First-principles data

Mg2RhH5 [P4/nmm]
functional: DFT-r2SCAN
average H$_{2}$ desorption energy for complete release: 0.71 eV per molecule
maximum mass loss as H$_{2}$: 3.22 %

LaSc(BH4)6 [P-31c]
functional: r2SCANh
average H$_{2}$ desorption energy for complete release: 0.35 eV per molecule
maximum mass loss as H$_{2}$: 8.86 %